{"compound": "the reaction AlH2(acac)* → AlH(acac)* + H* on Cu(111)", "system": "acac: acetylacetonate", "method": "r2SCAN+rVV10//rev-vdW-DF2", "remark": "the same calculation in rev-vdW-DF2 missed its lab check; the saddle is mainly another motion than the bond's breaking; further bonds break past the saddle", "activation energy from the adsorbed reactant [eV]": 0.16, "ETS − E(gas-phase reactant) [eV]": -1.74}
{"compound": "the reaction CH3C(CH)C(CH2)CH3* → CH3C(C)C(CH2)CH3* + H* on Ru(10-15)", "method": "optB88-vdW//rev-vdW-DF2", "remark": "the same calculation in rev-vdW-DF2 missed its lab check", "activation energy from the adsorbed reactant [eV]": 0.23}
{"compound": "the reaction Rh(C2H4)* → Rh* + C2H4* on Rh(111)", "method": "r2SCAN+rVV10//rev-vdW-DF2", "remark": "the same calculation in rev-vdW-DF2 missed its lab check; the slab's lower magnetic state isn't used", "activation energy from the adsorbed reactant [eV]": 0.46}
{"compound": "HCOOH* → HCOO* + H* on ethylbenzene-precovered Mo(110) (1.7 molecules/nm²)", "system": "1.75 nm² cell, PhEt: ethylbenzene", "method": "r2SCAN+rVV10//rev-vdW-DF2", "remark": "the same calculation in rev-vdW-DF2 missed its lab check on clean surfaces' barriers; the search may have missed a lower arrangement of the layer", "activation energy from the adsorbed reactant [eV]": 0.55, "reverse Ea relative to isolated adsorbed products [eV]": 1.89}
{"compound": "dissociation of adsorbed CH3CH2CHC into adsorbed CH3CHCHC and H on the N/Ti-terminated TiN(100) surface", "method": "RPBE//rev-vdW-DF2", "activation energy from the adsorbed reactant [eV]": 1.51}
{"compound": "the reaction CCC* → C2* + C* on Co/Si-terminated CoSi(100)", "method": "r2SCAN+rVV10//rev-vdW-DF2", "remark": "the same calculation in rev-vdW-DF2 missed its lab check; the slab's lower magnetic state isn't used", "activation energy from the adsorbed reactant [eV]": 1.26}
{"compound": "elementary step *Al(Me-amd)(CH3) → *Al(Me-amd) + *CH3 over Al/Co-terminated CoAl(110)", "system": "Me-amd: N,N'-dimethylacetamidinate", "method": "rev-vdW-DF2", "remark": "this method missed its lab check", "activation energy from the adsorbed reactant [eV]": 0.17}
{"compound": "dissociation step Mo(NH2)(HF)F3(ad) → Mo(NH2)F3(ad) + HF(ad) on β-Mo2N(001) with mixed Mo/N termination", "method": "optB88-vdW//rev-vdW-DF2", "remark": "the same calculation in rev-vdW-DF2 missed its lab check", "activation energy from the adsorbed reactant [eV]": 0.13}
{"compound": "elementary step cyclo[CH(SiCl3)CHCHCHCH]* → cyclo[CH(SiCl2)CHCHCHCH]* + Cl* on the Co/Si-terminated CoSi2(110) surface", "method": "optB88-vdW//rev-vdW-DF2", "remark": "the same calculation in rev-vdW-DF2 missed its lab check", "activation energy from the adsorbed reactant [eV]": 0.86, "ETS − E(gas-phase reactant) [eV]": -0.70}
{"compound": "dissociation of adsorbed AlH2I into adsorbed AlH2 and I on the Al/Ni-terminated NiAl(110) surface", "method": "rev-vdW-DF2", "remark": "this method missed its lab check", "activation energy from the adsorbed reactant [eV]": 0.05, "ETS − E(gas-phase reactant) [eV]": -2.04}
{"compound": "reaction Ir(cyclo[C(CHCH3)CHCHCHCH])* → Ir* + cyclo[C(CHCH3)CHCHCHCH]* on Ir(111) precovered with 5.8 O per nm²", "system": "1.03 nm² cell", "method": "RPBE//rev-vdW-DF2", "remark": "the path may rise further; only an estimate, as no saddle converged", "activation energy from the adsorbed reactant [eV]": 2.30, "reverse Ea relative to isolated adsorbed products [eV]": 1.88}
{"compound": "dissociation of adsorbed IrH(PF3) into adsorbed Ir(PF3) and H on the Al/Ir-terminated IrAl(110) surface", "method": "RPBE//rev-vdW-DF2", "activation energy from the adsorbed reactant [eV]": 0.39}
{"compound": "reaction Ti(N(CH3)2)4* → Ti(CH3NCH2)(N(CH3)2)3* + H* on Si-terminated C54-TiSi2(111) precovered with 8.8 Si per nm²", "system": "1.82 nm² cell", "method": "r2SCAN+rVV10//rev-vdW-DF2", "remark": "the same calculation in rev-vdW-DF2 missed its lab check on clean surfaces' barriers; the barrier may be far too high, as the path may not begin at the reactant's lowest pose; the search may have missed a lower arrangement of the layer", "activation energy from the adsorbed reactant [eV]": 1.37, "ETS − E(gas-phase reactant) [eV]": -0.52}
{"compound": "cyclo[C(CHCH3)CCHCHCH]* → cyclo[C(CHCH3)CCCHCH]* + H* on the Si-terminated (111) surface of NiSi2", "method": "RPBE//rev-vdW-DF2", "activation energy from the adsorbed reactant [eV]": 1.41}
{"compound": "the reaction W(CH3)2* → W(CH2)(CH3)* + H* on W(110)", "method": "RPBE//rev-vdW-DF2", "activation energy from the adsorbed reactant [eV]": 0.44}
{"compound": "the reaction CH3CHCH* → CH3CCH* + H* on Al-terminated RuAl(100)", "method": "optB88-vdW//rev-vdW-DF2", "remark": "the same calculation in rev-vdW-DF2 missed its lab check", "activation energy from the adsorbed reactant [eV]": 1.12}